Computed values

[r2SCAN meta-GGA] L12 HfPt3: hafnium electric field gradient (Vzz) = 0.00 ×10²¹ V/m²
[r2SCAN meta-GGA] RbInMo2O8 in P-3m1, trigonal: rubidium electric field gradient (Vzz) = -4.52 ×10²¹ V/m², electric field gradient asymmetry η at the rubidium nucleus = 0.00, modulus of the rubidium nuclear quadrupole coupling e²Qq/h = 14.6 MHz, highest pure quadrupole resonance frequency of rubidium = 7.30 MHz, indium electric field gradient (Vzz) = -2.13 ×10²¹ V/m², electric field gradient asymmetry η at the indium nucleus = 0.00
[r2SCAN meta-GGA] Y2Ni4AgGe3 in P-4m2, tetragonal: yttrium electric field gradient (Vzz) = 1.61 ×10²¹ V/m², electric field gradient asymmetry η at the yttrium nucleus = 0.15, silver electric field gradient (Vzz) = 5.11 ×10²¹ V/m², electric field gradient asymmetry η at the silver nucleus = 0.00
[r2SCAN+rVV10] Y4Sb2AsTe in P2/m, monoclinic: arsenic electric field gradient (Vzz) = -1.18 ×10²¹ V/m², electric field gradient asymmetry η at the arsenic nucleus = 0.48, modulus of the arsenic nuclear quadrupole coupling e²Qq/h = 8.88 MHz, highest pure quadrupole resonance frequency of arsenic = 4.60 MHz, tellurium electric field gradient (Vzz) = -2.94 ×10²¹ V/m², electric field gradient asymmetry η at the tellurium nucleus = 0.04
[r2SCAN meta-GGA] CaAu6Ga3 in P1, triclinic: calcium electric field gradient (Vzz) = -0.94 ×10²¹ V/m², electric field gradient asymmetry η at the calcium nucleus = 0.79, modulus of the calcium nuclear quadrupole coupling e²Qq/h = 0.932 MHz, highest pure quadrupole resonance frequency of calcium = 0.186 MHz
[r2SCAN meta-GGA] Ni2CoSi in P4/mmm, tetragonal: nickel electric field gradient (Vzz) = -3.48 ×10²¹ V/m², electric field gradient asymmetry η at the nickel nucleus = 0.55, modulus of the nickel nuclear quadrupole coupling e²Qq/h = 13.6 MHz, highest pure quadrupole resonance frequency of nickel = 7.16 MHz, cobalt electric field gradient (Vzz) = -3.94 ×10²¹ V/m², electric field gradient asymmetry η at the cobalt nucleus = 0.00
[r2SCAN+U] Sr2CoMoO6 in P2_1/c, monoclinic: strontium electric field gradient (Vzz) = -3.13 ×10²¹ V/m², electric field gradient asymmetry η at the strontium nucleus = 0.64, modulus of the strontium nuclear quadrupole coupling e²Qq/h = 23.1 MHz, highest pure quadrupole resonance frequency of strontium = 3.72 MHz, cobalt electric field gradient (Vzz) = 10.2 ×10²¹ V/m², electric field gradient asymmetry η at the cobalt nucleus = 0.06
[r2SCAN meta-GGA] Cs3(B12H12)I in R-3m, rhombohedral: cesium electric field gradient (Vzz) = -6.49 ×10²¹ V/m², electric field gradient asymmetry η at the cesium nucleus = 0.29, modulus of the cesium nuclear quadrupole coupling e²Qq/h = 0.538 MHz, highest pure quadrupole resonance frequency of cesium = 0.114 MHz, iodine electric field gradient (Vzz) = -1.73 ×10²¹ V/m², electric field gradient asymmetry η at the iodine nucleus = 0.00
[r2SCAN+U] HfVO4 in C2/m, monoclinic: hafnium electric field gradient (Vzz) = -11.1 ×10²¹ V/m², electric field gradient asymmetry η at the hafnium nucleus = 0.38, modulus of the hafnium nuclear quadrupole coupling e²Qq/h = 907 MHz, highest pure quadrupole resonance frequency of hafnium = 192 MHz, vanadium electric field gradient (Vzz) = 6.03 ×10²¹ V/m², electric field gradient asymmetry η at the vanadium nucleus = 0.50
[r2SCAN+U] CuCd2(AsO4)2 in P-1, triclinic: copper electric field gradient (Vzz) = -10.5 ×10²¹ V/m², electric field gradient asymmetry η at the copper nucleus = 0.04, modulus of the copper nuclear quadrupole coupling e²Qq/h = 55.7 MHz, highest pure quadrupole resonance frequency of copper = 27.8 MHz, cadmium electric field gradient (Vzz) = 7.30 ×10²¹ V/m², electric field gradient asymmetry η at the cadmium nucleus = 0.61
[r2SCAN+rVV10] CuSeF in C2/m, monoclinic: copper electric field gradient (Vzz) = -2.83 ×10²¹ V/m², electric field gradient asymmetry η at the copper nucleus = 0.53, modulus of the copper nuclear quadrupole coupling e²Qq/h = 15.1 MHz, highest pure quadrupole resonance frequency of copper = 7.88 MHz, selenium electric field gradient (Vzz) = 33.1 ×10²¹ V/m², electric field gradient asymmetry η at the selenium nucleus = 0.74
[r2SCAN+rVV10] Rb4AgAuSb2 in C2/m, monoclinic: antimony electric field gradient (Vzz) = -11.9 ×10²¹ V/m², electric field gradient asymmetry η at the antimony nucleus = 0.71, modulus of the antimony nuclear quadrupole coupling e²Qq/h = 157 MHz, highest pure quadrupole resonance frequency of antimony = 43.5 MHz
[r2SCAN meta-GGA] Mg8Zn2Ga in C2/m, monoclinic: zinc electric field gradient (Vzz) = 1.92 ×10²¹ V/m², electric field gradient asymmetry η at the zinc nucleus = 0.49, modulus of the zinc nuclear quadrupole coupling e²Qq/h = 5.67 MHz, highest pure quadrupole resonance frequency of zinc = 1.63 MHz, gallium electric field gradient (Vzz) = -2.79 ×10²¹ V/m², electric field gradient asymmetry η at the gallium nucleus = 0.86
[r2SCAN meta-GGA] CuAlSeS in I2_12_12_1, orthorhombic: copper electric field gradient (Vzz) = -1.57 ×10²¹ V/m², electric field gradient asymmetry η at the copper nucleus = 0.02, modulus of the copper nuclear quadrupole coupling e²Qq/h = 8.36 MHz, highest pure quadrupole resonance frequency of copper = 4.18 MHz, aluminum electric field gradient (Vzz) = 0.26 ×10²¹ V/m², electric field gradient asymmetry η at the aluminum nucleus = 0.52
[r2SCAN meta-GGA] La6AgIn in I4/mmm, tetragonal: silver electric field gradient (Vzz) = -2.63 ×10²¹ V/m², electric field gradient asymmetry η at the silver nucleus = 0.00, indium electric field gradient (Vzz) = -5.37 ×10²¹ V/m², electric field gradient asymmetry η at the indium nucleus = 0.00, modulus of the indium nuclear quadrupole coupling e²Qq/h = 100 MHz, highest pure quadrupole resonance frequency of indium = 16.7 MHz
[r2SCAN meta-GGA] Y2Rh5As2 in P4/mmm: arsenic electric field gradient (Vzz) = 13.2 ×10²¹ V/m², electric field gradient asymmetry η at the arsenic nucleus = 0.00, modulus of the arsenic nuclear quadrupole coupling e²Qq/h = 99.6 MHz, highest pure quadrupole resonance frequency of arsenic = 49.8 MHz
[r2SCAN+rVV10] CsLiZn2Br6 in C2/c, monoclinic: cesium electric field gradient (Vzz) = 2.68 ×10²¹ V/m², electric field gradient asymmetry η at the cesium nucleus = 0.21, modulus of the cesium nuclear quadrupole coupling e²Qq/h = 0.223 MHz, highest pure quadrupole resonance frequency of cesium = 0.048 MHz, lithium electric field gradient (Vzz) = -0.13 ×10²¹ V/m², electric field gradient asymmetry η at the lithium nucleus = 0.51
[r2SCAN+rVV10] TiAsTe4 in C2/m, monoclinic: titanium electric field gradient (Vzz) = -1.56 ×10²¹ V/m², electric field gradient asymmetry η at the titanium nucleus = 0.99, modulus of the titanium nuclear quadrupole coupling e²Qq/h = 9.31 MHz, highest pure quadrupole resonance frequency of titanium = 1.79 MHz, arsenic electric field gradient (Vzz) = -4.00 ×10²¹ V/m², electric field gradient asymmetry η at the arsenic nucleus = 0.98
[r2SCAN meta-GGA] Sr2NiAuP2 in P-6m2, hexagonal: strontium electric field gradient (Vzz) = -2.67 ×10²¹ V/m², electric field gradient asymmetry η at the strontium nucleus = 0.00, modulus of the strontium nuclear quadrupole coupling e²Qq/h = 19.7 MHz, highest pure quadrupole resonance frequency of strontium = 3.29 MHz
[r2SCAN+rVV10] CsAg2I2Br in P21/m: cesium electric field gradient (Vzz) = 3.65 ×10²¹ V/m², electric field gradient asymmetry η at the cesium nucleus = 0.73, modulus of the cesium nuclear quadrupole coupling e²Qq/h = 0.302 MHz, highest pure quadrupole resonance frequency of cesium = 0.061 MHz, silver electric field gradient (Vzz) = 3.32 ×10²¹ V/m², electric field gradient asymmetry η at the silver nucleus = 0.71
[r2SCAN meta-GGA] InNb3O9 in P2_1, monoclinic: indium electric field gradient (Vzz) = -11.1 ×10²¹ V/m², electric field gradient asymmetry η at the indium nucleus = 0.44, modulus of the indium nuclear quadrupole coupling e²Qq/h = 207 MHz, highest pure quadrupole resonance frequency of indium = 34.0 MHz
[r2SCAN+rVV10] Ba3In2As4 in Pnnm: indium electric field gradient (Vzz) = -4.24 ×10²¹ V/m², electric field gradient asymmetry η at the indium nucleus = 0.45, modulus of the indium nuclear quadrupole coupling e²Qq/h = 79.1 MHz, highest pure quadrupole resonance frequency of indium = 13.0 MHz
[r2SCAN meta-GGA] LaZn2Sn2 in I4/mmm, tetragonal: lanthanum electric field gradient (Vzz) = 5.33 ×10²¹ V/m², electric field gradient asymmetry η at the lanthanum nucleus = 0.00, modulus of the lanthanum nuclear quadrupole coupling e²Qq/h = 26.5 MHz, highest pure quadrupole resonance frequency of lanthanum = 5.68 MHz, zinc electric field gradient (Vzz) = -1.59 ×10²¹ V/m², electric field gradient asymmetry η at the zinc nucleus = 0.00
[r2SCAN meta-GGA] Ta8CN7 in Fm-3m: carbon electric field gradient (Vzz) = 0.00 ×10²¹ V/m²